Q: What does DFT-r2SCAN give for an O atom (bonded to 2 Ga and 1 Zn; 2.97 Å from the defect) at an O vacancy holding one H (charge -1; as H on metal; the missing O was bonded to 2 Ga and 2 Zn; nearest metals Zn at 1.3 Å, Zn at 1.6 Å, Ga at 2.3 Å, In at 2.8 Å and Ga at 3.2 Å) in a-InGaZnO4 cooled at a rate of 3 × 10¹² K/s (remark: not checked against measurements; a learned potential made the glass; it may ionize in a larger cell; metals trap two of the electrons, and in HSE06 such forms are almost never as stable as charge +1; without the cell's charged background, about 0.2 eV higher per unit of positive charge; with the core hole its sign may differ)?
A: The O 1s binding energy shift in the initial-state approximation, relative to the O mean in the pristine film is -0.20 eV and the initial-state contribution to the O 1s binding energy shift, referenced to the same atom with no defect present is -0.30 eV.

Q: What does G0W0@r2SCAN + r2SCAN relaxation energies give for Pt on Si's site in β-Si3N4 [P63/m] (remark: spin-orbit coupling matters here, and is left out; less sure for a partly filled d or f shell; the host's gap may be too narrow; not converged with the cell's size; not checked against measurements)?
A: The ε(+/0) − Ev is 1.28 eV and the ε(0/-) − Ev is 2.43 eV.